First-principles data

magnesium oxide, Zr substituting for Mg (ZrMg), most stable configuration of each charge state / hybrid DFT (HSE06) (remark: the supercell may bias an open shell's anisotropy; not checked against measurements) / Fermi level above EV at which the stable charge state changes between +1 and 0, for a hydrostatic volume change of -1.5%: 5.881 eV / Fermi level above EV at which the stable charge state changes between +1 and 0, for a hydrostatic volume change of +1.5%: 5.848 eV / ε(+1/0) − E_VBM at -2% (001) biaxial strain, lowest-energy orientation: 5.819 eV / ε(+1/0) − E_VBM at +2% (001) biaxial strain, lowest-energy orientation: 5.846 eV / defect level E(+1/0) − Ev in the most stable orientation, uniaxially stressed along [110] to -1% strain: 5.832 eV / defect level E(+1/0) − Ev in the most stable orientation, uniaxially stressed along [110] to +1% strain: 5.816 eV
monoclinic hafnium oxide [P21/c], vacancy–H defect pair (V(O)–H(i)), most stable configuration of each charge state / hybrid DFT (HSE06) (remark: the supercell may bias an open shell's anisotropy; not checked against measurements) / Fermi level above EV at which the stable charge state changes between -1 and -2, for a hydrostatic volume change of -1.5%: 5.494 eV / Fermi level above EV at which the stable charge state changes between -1 and -2, for a hydrostatic volume change of +1.5%: 5.421 eV / defect level E(-1/-2) − Ev, (001) biaxial strain of -2%: 5.637 eV / defect level E(-1/-2) − Ev, (001) biaxial strain of +2%: 5.296 eV / CTL (-1/-2) referenced to the valence band edge at -1% strain, uniaxial loading along [100]: 5.485 eV / CTL (-1/-2) referenced to the valence band edge at +1% strain, uniaxial loading along [100]: 5.411 eV
silicon, Y on a lattice site (YSi), most stable configuration of each charge state / hybrid DFT (HSE06) / Fermi level above EV at which the stable charge state changes between 0 and -1, for a hydrostatic volume change of -1.5%: 0.477 eV / Fermi level above EV at which the stable charge state changes between 0 and -1, for a hydrostatic volume change of +1.5%: 0.512 eV / ε(0/-1) − E_VBM at -2% (001) biaxial strain, lowest-energy orientation: 0.419 eV / ε(0/-1) − E_VBM at +2% (001) biaxial strain, lowest-energy orientation: 0.414 eV / defect level E(0/-1) − Ev in the most stable orientation, uniaxially stressed along [110] to -1% strain: 0.414 eV / defect level E(0/-1) − Ev in the most stable orientation, uniaxially stressed along [110] to +1% strain: 0.483 eV
zinc oxide, Cu–vacancy defect pair (CuZn–VO), most stable configuration of each charge state / hybrid DFT (HSE06) (remark: not checked against measurements) / Fermi level above EV at which the stable charge state changes between +1 and -1, for a hydrostatic volume change of -1.5%: 1.863 eV / Fermi level above EV at which the stable charge state changes between +1 and -1, for a hydrostatic volume change of +1.5%: 2.161 eV / defect level E(+1/-1) − Ev, (001) biaxial strain of +2%: 2.295 eV / defect level E(+1/-1) − Ev in the most stable orientation, uniaxially stressed along [100] to -1% strain: 1.961 eV / defect level E(+1/-1) − Ev in the most stable orientation, uniaxially stressed along [100] to +1% strain: 2.039 eV
sapphire (alumina), C–C defect pair (CAl–CAl), most stable configuration of each charge state / hybrid DFT (HSE06) (remark: the supercell may bias an open shell's anisotropy; not checked against measurements) / Fermi level above EV at which the stable charge state changes between +3 and +2, for a hydrostatic volume change of -1.5%: 0.228 eV / Fermi level above EV at which the stable charge state changes between +3 and +2, for a hydrostatic volume change of +1.5%: 0.342 eV / defect level E(+3/+2) − Ev, (001) biaxial strain of -2%: 0.098 eV / defect level E(+3/+2) − Ev, (001) biaxial strain of +2%: 0.285 eV / defect level E(+3/+2) − Ev in the most stable orientation, uniaxially stressed along [100] to -1% strain: 0.240 eV / defect level E(+3/+2) − Ev in the most stable orientation, uniaxially stressed along [100] to +1% strain: 0.274 eV
gallium arsenide, B–vacancy defect pair (BGa–VAs), most stable configuration of each charge state / hybrid DFT (HSE06) / Fermi level above EV at which the stable charge state changes between +3 and +1, for a hydrostatic volume change of -1.5%: 0.057 eV / Fermi level above EV at which the stable charge state changes between +3 and +1, for a hydrostatic volume change of +1.5%: 0.269 eV / ε(+3/+1) − E_VBM at +2% (001) biaxial strain, lowest-energy orientation: 0.162 eV / defect level E(+3/+1) − Ev in the most stable orientation, uniaxially stressed along [110] to -1% strain: 0.023 eV / defect level E(+3/+1) − Ev in the most stable orientation, uniaxially stressed along [110] to +1% strain: 0.155 eV
IGZO [P2/m], Hf–Li defect pair (HfIn–LiZn), ordered-cation model, ground-state structure for each q / hybrid DFT (HSE06) (remark: the pair may not be bound; the supercell may bias an open shell's anisotropy; not checked against measurements) / Fermi level above EV at which the stable charge state changes between +2 and +1, for a hydrostatic volume change of -1.5%: 0.038 eV / Fermi level above EV at which the stable charge state changes between +2 and +1, for a hydrostatic volume change of +1.5%: 0.174 eV / defect level E(+2/+1) − Ev, (001) biaxial strain of -2%: 0.241 eV / CTL (+2/+1) referenced to the valence band edge at -1% strain, uniaxial loading along [100]: 0.113 eV / CTL (+2/+1) referenced to the valence band edge at +1% strain, uniaxial loading along [100]: 0.102 eV
alpha-quartz silica, interstitial Cu (Cu(i)), most stable configuration of each charge state / hybrid DFT (HSE06) (remark: a doubtful state; not checked against measurements) / Fermi level above EV at which the stable charge state changes between +1 and -1, for a hydrostatic volume change of -1.5%: 5.805 eV / Fermi level above EV at which the stable charge state changes between +1 and -1, for a hydrostatic volume change of +1.5%: 5.703 eV / defect level E(+1/-1) − Ev, (001) biaxial strain of -2%: 5.941 eV / defect level E(+1/-1) − Ev in the most stable orientation, uniaxially stressed along [100] to -1% strain: 5.811 eV / defect level E(+1/-1) − Ev in the most stable orientation, uniaxially stressed along [100] to +1% strain: 5.697 eV
hexagonal La2O3 [P-3m1], Sb on La's site, in its lowest form at each charge / hybrid DFT (HSE06) (remark: not checked against measurements) / Fermi level above EV at which the stable charge state changes between 0 and -2, for a hydrostatic volume change of -1.5%: 4.148 eV / Fermi level above EV at which the stable charge state changes between 0 and -2, for a hydrostatic volume change of +1.5%: 3.925 eV / defect level E(0/-2) − Ev, (001) biaxial strain of -2%: 4.258 eV / defect level E(0/-2) − Ev, (001) biaxial strain of +2%: 3.677 eV / defect level E(0/-2) − Ev in the most stable orientation, uniaxially stressed along [100] to -1% strain: 4.010 eV / defect level E(0/-2) − Ev in the most stable orientation, uniaxially stressed along [100] to +1% strain: 3.967 eV
HZO [Pc], interstitial N (N(i)), ordered phase of the alloy, minimum-energy defect configuration at each q / hybrid DFT (HSE06) (remark: the supercell may bias an open shell's anisotropy; not checked against measurements) / Fermi level above EV at which the stable charge state changes between 0 and -1, for a hydrostatic volume change of -1.5%: 2.610 eV / Fermi level above EV at which the stable charge state changes between 0 and -1, for a hydrostatic volume change of +1.5%: 2.711 eV / defect level E(0/-1) − Ev, (001) biaxial strain of -2%: 2.601 eV / defect level E(0/-1) − Ev, (001) biaxial strain of +2%: 2.701 eV / CTL (0/-1) referenced to the valence band edge at -1% strain, uniaxial loading along [100]: 2.623 eV / CTL (0/-1) referenced to the valence band edge at +1% strain, uniaxial loading along [100]: 2.685 eV
beta-gallium oxide [C2/m], F–Li defect pair (FO–LiGa), most stable configuration of each charge state / hybrid DFT (HSE06) (remark: the supercell may bias an open shell's anisotropy; not checked against measurements) / Fermi level above EV at which the stable charge state changes between 0 and -1, for a hydrostatic volume change of -1.5%: 1.332 eV / Fermi level above EV at which the stable charge state changes between 0 and -1, for a hydrostatic volume change of +1.5%: 1.368 eV / defect level E(0/-1) − Ev, (001) biaxial strain of -2%: 1.272 eV / defect level E(0/-1) − Ev, (001) biaxial strain of +2%: 1.365 eV / CTL (0/-1) referenced to the valence band edge at -1% strain, uniaxial loading along [100]: 1.319 eV / CTL (0/-1) referenced to the valence band edge at +1% strain, uniaxial loading along [100]: 1.382 eV
aluminum nitride, O–Si defect pair (ON–SiAl), most stable configuration of each charge state / hybrid DFT (HSE06) (remark: not checked against measurements) / Fermi level above EV at which the stable charge state changes between 0 and -1, for a hydrostatic volume change of -1.5%: 5.585 eV / defect level E(0/-1) − Ev, (001) biaxial strain of -2%: 5.653 eV / defect level E(0/-1) − Ev in the most stable orientation, uniaxially stressed along [100] to -1% strain: 5.610 eV